First-principles data

Formula & Space group & System & Functional & Remark & Result \\
\hline
ordered Ba₃Sb₀.₅P₁.₅ & P2₁/m & at 600 K & r²SCAN+rVV10 & - & lattice component of thermal conductivity (κl) 0.64 W/(m K); monoisotopic lattice thermal conductivity 0.64 W/(m K); κph with boundary scattering for 100 nm grains 0.57 W/(m K); lattice thermal diffusivity αL 0.62 mm²/s; CV 1.03 MJ/(m³ K); specific-heat-weighted anharmonic phonon linewidth in percent of frequency 6.3 \\
BiMg₂AlO₆ & R3 & n-type carriers & HSE06+SOC & - & maximum S²σ/τ at 300 K 2.6 ×10¹⁰ W/(m K² s); maximum S²σ/τ at 600 K 7.1 ×10¹⁰ W/(m K² s); maximum S²σ/τ at 900 K 12 ×10¹⁰ W/(m K² s) \\
VO(OH)₂ & C2/c & at 300 K & r²SCAN+U+rVV10 & - & force from third-order IFCs as % of that from second-order IFCs at classical thermal displacements 18; 4ph percentage of the scattering rate of heat-carrying modes 8; percentage contribution of tunneling to thermal conductivity 1 \\
Ba(PF₆)₂ & P1 & - & r²SCAN and r²SCAN+rVV10 & - & refractive index with the optical electric field at polar angle 29° from the z-axis and azimuthal angle −172° from the x-axis 1.388; refractive index with the optical electric field at polar angle 61° from the z-axis and azimuthal angle 0° from the x-axis 1.396; refractive index with the optical electric field at polar angle 86° from the z-axis and azimuthal angle 92° from the x-axis 1.403 \\
ZnCoCr4O8 & F-43m & - & r²SCAN+U and HSE06 & - & C11 276 GPa; C12 160 GPa; C44 93.6 GPa \\
LaAg₂BiO₂S₂ & P4mm & - & r2SCAN & signs depend on the cell's orientation & nonlinear optical coefficient d31 53.6 pm/V; nonlinear optical coefficient d33 -10.4 pm/V \\
InI & Cmcm & - & r²SCAN+SOC & - & electrical conductivity per relaxation time σ/τ of the undoped material at 600 K 3.7e-05 ×10¹⁸ per Ω m s; electrical conductivity per relaxation time σ/τ of the undoped material at 900 K 0.0037 ×10¹⁸ per Ω m s \\
MgB₄ & Pnma & - & r2SCAN & - & large-polaron binding energy for holes 18 meV; electron Fröhlich polaron binding energy 26 meV \\
wolframite InTaO₄ & - & - & r2SCAN & - & mean energy of the longitudinal polar phonons 75 meV \\
Ca2GaGeP & P21/m & - & HSE06 & - & electronic dielectric constant 12.8; optical index n 3.58; birefringence magnitude 0.975; reflectance in the transparent region below the gap 0.317; electronic contribution to the polarizability 23.4 Å³ per formula unit \\
Ba₂Mg₃H₁₀ & C2/m & p-type transport & HSE06+SOC & - & maximum S²σ/τ at 300 K 13 ×10¹⁰ W/(m K² s); maximum S²σ/τ at 600 K 25 ×10¹⁰ W/(m K² s); maximum S²σ/τ at 900 K 31 ×10¹⁰ W/(m K² s) \\
sodalite-type Sr₄Al₆WO₁₆ & I4̄3m & n-type carriers & r²SCAN+SOC & - & Seebeck coefficient S at T = 600 K and doping concentration 1e+18 cm⁻³ -510 μV/K; Seebeck coefficient S at T = 600 K and doping concentration 1e+19 cm⁻³ -314 μV/K; Seebeck coefficient S at T = 600 K and doping concentration 1e+20 cm⁻³ -136 μV/K; Seebeck coefficient S at T = 600 K and doping concentration 1e+21 cm⁻³ -14 μV/K \\